| Formula | System | Functional | Remark | Segregation energy relative to the same defect in bulk CoSi<sub>2</sub> (negative = favourable) [eV] |
|---|---|---|---|---|
| diffusion of the Si self-interstitial along the coincidence interface of Si-terminated CoSi2(111) with N-terminated WC-type TaN(0001) | 7:12 coincidence cell, rotation angle 10.9°, TaN strained by -2.2% and -2.2% | DFT-PBEsol | the same calculation in r2SCAN missed its lab check; an idealized interface; the defect's lowest form includes an antisite, and might come apart; a lower structure may exist; the clean interface may be only metastable | -1.84 |